Q: What does r2SCAN with spin–orbit coupling give for holes in BaSrMgBi₂ (Cmc2₁, #36) (remark: The undoped crystal's own electrons and holes change the coefficient by 10 μV/K or more up to 10¹⁹ per cm³ at 600 K and up to 10¹⁹ at 900 K, and the second set's often at heavier doping and lower temperature too. Those values, of which some even have their sign reversed, hang on the gap, and on giving electrons and holes the same relaxation time. r2SCAN usually makes a gap too narrow. HSE06 gives these bands a gap of 0.32 eV)?
A: The thermopower at 600 K for a doping level of 1e+18 cm⁻³ is 121 μV/K, the thermopower at 600 K for a doping level of 1e+19 cm⁻³ is 250 μV/K and the thermopower at 600 K for a doping level of 1e+20 cm⁻³ is 124 μV/K.

Q: What does r2SCAN with spin–orbit coupling give for holes in CdBeSe₂ (Pna2₁, #33)?
A: The thermopower at 600 K for a doping level of 1e+18 cm⁻³ is 596 μV/K, the thermopower at 600 K for a doping level of 1e+19 cm⁻³ is 400 μV/K, the thermopower at 600 K for a doping level of 1e+20 cm⁻³ is 217 μV/K and the thermopower at 600 K for a doping level of 1e+21 cm⁻³ is 76 μV/K.

Q: What does r2SCAN with spin–orbit coupling give for electrons in Li₃AsO₄ (Pmn2₁, #31)?
A: The thermopower at 600 K for a doping level of 1e+18 cm⁻³ is -516 μV/K, the thermopower at 600 K for a doping level of 1e+19 cm⁻³ is -320 μV/K and the thermopower at 600 K for a doping level of 1e+20 cm⁻³ is -142 μV/K.

Task: estimate the HSE06 with spin–orbit coupling result for electrons in HgSnSe (P3m1, #156).
Answer: thermopower at 600 K for a doping level of 1e+18 cm⁻³ -27 μV/K, thermopower at 600 K for a doping level of 1e+19 cm⁻³ -28 μV/K, thermopower at 600 K for a doping level of 1e+20 cm⁻³ -39 μV/K and thermopower at 600 K for a doping level of 1e+21 cm⁻³ -62 μV/K

Q: What does r2SCAN with spin–orbit coupling give for holes in InSbTe3 (P21/m) (remark: The undoped crystal's own electrons and holes change the coefficient by 10 μV/K or more up to 10²⁰ per cm³ at 300 K, up to 10²¹ at 600 K and up to 10²¹ at 900 K, and the second set's often at heavier doping and lower temperature too. Those values, of which some even have their sign reversed, hang on the overlap, and on giving electrons and holes the same relaxation time. r2SCAN can close a real gap. HSE06 gives these bands no gap)?
A: The thermopower at 600 K for a doping level of 1e+18 cm⁻³ is -29 μV/K, the thermopower at 600 K for a doping level of 1e+19 cm⁻³ is -25 μV/K, the thermopower at 600 K for a doping level of 1e+20 cm⁻³ is 11 μV/K and the thermopower at 600 K for a doping level of 1e+21 cm⁻³ is 64 μV/K.

Task: estimate the r2SCAN with spin–orbit coupling result for electrons in AgAuF₄ (I4/mcm, #140) (remark: The undoped crystal's own electrons and holes change the coefficient by 10 μV/K or more up to 10¹⁸ per cm³ at 900 K, and the second set's often at heavier doping and lower temperature too. Those values hang on the gap, and on giving electrons and holes the same relaxation time. r2SCAN usually makes a gap too narrow. HSE06 gives these bands a gap of 2.66 eV).
Answer: thermopower at 600 K for a doping level of 1e+18 cm⁻³ -744 μV/K, thermopower at 600 K for a doping level of 1e+19 cm⁻³ -546 μV/K, thermopower at 600 K for a doping level of 1e+20 cm⁻³ -350 μV/K and thermopower at 600 K for a doping level of 1e+21 cm⁻³ -168 μV/K

Task: estimate the r2SCAN with spin–orbit coupling result for holes in TiGeO4 (I-4m2).
Answer: thermopower at 600 K for a doping level of 1e+18 cm⁻³ 796 μV/K, thermopower at 600 K for a doping level of 1e+19 cm⁻³ 598 μV/K, thermopower at 600 K for a doping level of 1e+20 cm⁻³ 402 μV/K and thermopower at 600 K for a doping level of 1e+21 cm⁻³ 225 μV/K

Q: What does HSE06 with spin–orbit coupling give for electrons in Al₂CTe (I-42d, #122)?
A: The thermopower at 600 K for a doping level of 1e+18 cm⁻³ is -433 μV/K, the thermopower at 600 K for a doping level of 1e+19 cm⁻³ is -241 μV/K and the thermopower at 600 K for a doping level of 1e+20 cm⁻³ is -88 μV/K.

Q: What does r2SCAN with spin–orbit coupling give for electrons in double perovskite Ba₂MgMoO₆?
A: The thermopower at 600 K for a doping level of 1e+18 cm⁻³ is -718 μV/K, the thermopower at 600 K for a doping level of 1e+19 cm⁻³ is -520 μV/K, the thermopower at 600 K for a doping level of 1e+20 cm⁻³ is -323 μV/K and the thermopower at 600 K for a doping level of 1e+21 cm⁻³ is -143 μV/K.

Task: estimate the r2SCAN with spin–orbit coupling result for holes in WO₃ (Im-3, #204) (remark: The undoped crystal's own electrons and holes change the coefficient by 10 μV/K or more up to 10¹⁹ per cm³ at 900 K, and the second set's often at heavier doping and lower temperature too. Those values, of which some even have their sign reversed, hang on the gap, and on giving electrons and holes the same relaxation time. r2SCAN usually makes a gap too narrow. HSE06 gives these bands a gap of 1.89 eV).
Answer: thermopower at 600 K for a doping level of 1e+18 cm⁻³ 874 μV/K, thermopower at 600 K for a doping level of 1e+19 cm⁻³ 677 μV/K, thermopower at 600 K for a doping level of 1e+20 cm⁻³ 479 μV/K and thermopower at 600 K for a doping level of 1e+21 cm⁻³ 280 μV/K

Task: estimate the HSE06 with spin–orbit coupling result for electrons in HIO3 (P212121).
Answer: thermopower at 600 K for a doping level of 1e+18 cm⁻³ -629 μV/K, thermopower at 600 K for a doping level of 1e+19 cm⁻³ -431 μV/K, thermopower at 600 K for a doping level of 1e+20 cm⁻³ -238 μV/K and thermopower at 600 K for a doping level of 1e+21 cm⁻³ -86 μV/K

Q: What does HSE06 with spin–orbit coupling give for electrons in Zn2MoO4(TeO3) (P21)?
A: The thermopower at 600 K for a doping level of 1e+18 cm⁻³ is -739 μV/K, the thermopower at 600 K for a doping level of 1e+19 cm⁻³ is -541 μV/K, the thermopower at 600 K for a doping level of 1e+20 cm⁻³ is -345 μV/K and the thermopower at 600 K for a doping level of 1e+21 cm⁻³ is -166 μV/K.

Q: What does r2SCAN with spin–orbit coupling give for holes in CuInSiTe₄ (I-4, #82) (remark: The undoped crystal's own electrons and holes change the coefficient by 10 μV/K or more up to 10¹⁸ per cm³ at 900 K, and the second set's often at heavier doping and lower temperature too. Those values hang on the gap, and on giving electrons and holes the same relaxation time. r2SCAN usually makes a gap too narrow. HSE06 gives these bands a gap of 1.51 eV)?
A: The thermopower at 600 K for a doping level of 1e+18 cm⁻³ is 552 μV/K, the thermopower at 600 K for a doping level of 1e+19 cm⁻³ is 362 μV/K, the thermopower at 600 K for a doping level of 1e+20 cm⁻³ is 215 μV/K and the thermopower at 600 K for a doping level of 1e+21 cm⁻³ is 107 μV/K.

Q: What does r2SCAN with spin–orbit coupling give for holes in CrO₃ (Ama2, #40)?
A: The thermopower at 600 K for a doping level of 1e+18 cm⁻³ is 803 μV/K, the thermopower at 600 K for a doping level of 1e+19 cm⁻³ is 605 μV/K, the thermopower at 600 K for a doping level of 1e+20 cm⁻³ is 407 μV/K and the thermopower at 600 K for a doping level of 1e+21 cm⁻³ is 210 μV/K.

Q: What does r2SCAN with spin–orbit coupling give for holes in ZnSb₂F₈ (C2/m, #12)?
A: The thermopower at 600 K for a doping level of 1e+18 cm⁻³ is 779 μV/K, the thermopower at 600 K for a doping level of 1e+19 cm⁻³ is 581 μV/K, the thermopower at 600 K for a doping level of 1e+20 cm⁻³ is 383 μV/K and the thermopower at 600 K for a doping level of 1e+21 cm⁻³ is 184 μV/K.

Task: estimate the r2SCAN with spin–orbit coupling result for electrons in Al₃AsTe₃ (Cm, #8) (remark: The undoped crystal's own electrons and holes change the coefficient by 10 μV/K or more up to 10¹⁸ per cm³ at 900 K, and the second set's often at heavier doping and lower temperature too. Those values hang on the gap, and on giving electrons and holes the same relaxation time. r2SCAN usually makes a gap too narrow. HSE06 gives these bands a gap of 1.13 eV).
Answer: thermopower at 600 K for a doping level of 1e+18 cm⁻³ -573 μV/K, thermopower at 600 K for a doping level of 1e+19 cm⁻³ -377 μV/K, thermopower at 600 K for a doping level of 1e+20 cm⁻³ -195 μV/K and thermopower at 600 K for a doping level of 1e+21 cm⁻³ -76 μV/K

Task: estimate the r2SCAN with spin–orbit coupling result for electrons in Cu2HgSnTe4 (I-42m) (remark: The undoped crystal's own electrons and holes change the coefficient by 10 μV/K or more up to 10¹⁹ per cm³ at 300 K, up to 10²⁰ at 600 K and up to 10²⁰ at 900 K, and the second set's often at heavier doping and lower temperature too. Those values hang on the overlap, and on giving electrons and holes the same relaxation time. r2SCAN can close a real gap. HSE06 gives these bands a gap of 0.19 eV).
Answer: thermopower at 600 K for a doping level of 1e+18 cm⁻³ -20 μV/K, thermopower at 600 K for a doping level of 1e+19 cm⁻³ -25 μV/K, thermopower at 600 K for a doping level of 1e+20 cm⁻³ -60 μV/K and thermopower at 600 K for a doping level of 1e+21 cm⁻³ -36 μV/K

Task: estimate the r2SCAN with spin–orbit coupling result for holes in CaYCuSeS₂ (Cmcm, #63).
Answer: thermopower at 600 K for a doping level of 1e+18 cm⁻³ 687 μV/K, thermopower at 600 K for a doping level of 1e+19 cm⁻³ 489 μV/K, thermopower at 600 K for a doping level of 1e+20 cm⁻³ 294 μV/K and thermopower at 600 K for a doping level of 1e+21 cm⁻³ 112 μV/K

Q: What does HSE06 with spin–orbit coupling give for holes in TaRuAs (F-43m, #216)?
A: The thermopower at 600 K for a doping level of 1e+18 cm⁻³ is 690 μV/K, the thermopower at 600 K for a doping level of 1e+19 cm⁻³ is 493 μV/K, the thermopower at 600 K for a doping level of 1e+20 cm⁻³ is 299 μV/K and the thermopower at 600 K for a doping level of 1e+21 cm⁻³ is 132 μV/K.

Q: What does HSE06 with spin–orbit coupling give for holes in BaB₂S₄ (Cc, #9)?
A: The thermopower at 600 K for a doping level of 1e+18 cm⁻³ is 775 μV/K, the thermopower at 600 K for a doping level of 1e+19 cm⁻³ is 576 μV/K, the thermopower at 600 K for a doping level of 1e+20 cm⁻³ is 378 μV/K and the thermopower at 600 K for a doping level of 1e+21 cm⁻³ is 183 μV/K.

Task: estimate the r2SCAN with spin–orbit coupling result for electrons in AlRhO₃ (P6₃/mmc, #194).
Answer: thermopower at 600 K for a doping level of 1e+18 cm⁻³ -781 μV/K, thermopower at 600 K for a doping level of 1e+19 cm⁻³ -583 μV/K, thermopower at 600 K for a doping level of 1e+20 cm⁻³ -385 μV/K and thermopower at 600 K for a doping level of 1e+21 cm⁻³ -196 μV/K

Task: estimate the r2SCAN with spin–orbit coupling result for electrons in NASICON NaTi₂(PO₄)₃ (remark: The electrons are so heavy that they may hop rather than move in bands, which the calculation assumes).
Answer: thermopower at 600 K for a doping level of 1e+18 cm⁻³ -845 μV/K, thermopower at 600 K for a doping level of 1e+19 cm⁻³ -647 μV/K, thermopower at 600 K for a doping level of 1e+20 cm⁻³ -449 μV/K and thermopower at 600 K for a doping level of 1e+21 cm⁻³ -254 μV/K

Q: What does r2SCAN with spin–orbit coupling give for holes in TlC₃H₂S (P-1, #2)?
A: The thermopower at 600 K for a doping level of 1e+18 cm⁻³ is 713 μV/K, the thermopower at 600 K for a doping level of 1e+19 cm⁻³ is 515 μV/K, the thermopower at 600 K for a doping level of 1e+20 cm⁻³ is 317 μV/K and the thermopower at 600 K for a doping level of 1e+21 cm⁻³ is 124 μV/K.

Task: estimate the r2SCAN with spin–orbit coupling result for electrons in In4GeS4 (Pa-3).
Answer: thermopower at 600 K for a doping level of 1e+18 cm⁻³ -358 μV/K, thermopower at 600 K for a doping level of 1e+19 cm⁻³ -174 μV/K and thermopower at 600 K for a doping level of 1e+20 cm⁻³ -54 μV/K